Calculated properties

cubic ordered In0.25Al0.75As [P-43m, #215], Ru_In, ordered alloy
functional: HSE06
dNN(Ru–As) at q = +1: 2.38 Å
distance of the Ru atom from the lattice site, charge +1: 0.02 Å
dNN(Ru–As) at q = 0: 2.40 Å
distance of the Ru atom from the lattice site, charge 0: 0.09 Å
dNN(Ru–As) at q = -1: 2.44 Å
distance of the Ru atom from the lattice site, charge -1: 0.00 Å